Computed values

a Ni2 Sb2 Sm1(100) slab [P4/nmm, no. 129] (t_film = 4.4 Å) was studied in DFT (PBEsol) (remark: not the ground state), where its surface energy equals 0.86 J/m2. Within r²SCAN+SOC, Cu3AsS4 [P-43m] is found to have a density of states within about 0.4 eV of the Fermi level of 0.357 states/eV per atom.